Computed values

As measured, unstrained CdFe2O4 (Fd-3m) has a band gap of 2.3 eV. CdFe2O4 in I41/amd (+4.5% shear strain between [110] and [001]) was studied in DFT (PBEsol), where its calculated Eg equals 0.0 eV.
ordered Si0.5Ge0.5 in R-3m ((0001) in-plane biaxial strain of -2%) was studied in GFN1-xTB (tight binding), where its minimum optical phonon frequency ω_min at the Γ point (imaginary modes negative) equals 67.73 cm⁻¹.